hcp Mg (P63/mmc); r²SCAN+D3(BJ); electronic DOS in a window of about ±0.4 eV centered on the Fermi energy 0.355 states/eV per atom
(110)-oriented U2PtC2 surface (I4/mmm, tetragonal), 4.9 Å film; r²SCAN+SOC; electronic DOS in a window of about ±0.2 eV centered on the Fermi energy 0.777 states/eV per atom; highest spin magnetic moment among all atomic sites 1.768 Bohr magnetons; maximum absolute site-resolved orbital moment m_orb 1.055 Bohr magnetons
Cu2ZnAl2 (Pmmn); optB86b-vdW (remark: doubtful: it includes the strain energy of another functional's geometry); formation energy -0.15 eV per atom
(010)-oriented In2Al3PAs4 surface (Cm, monoclinic), 8.2 Å film; HSE12; conduction band minimum below the vacuum level 3.80 eV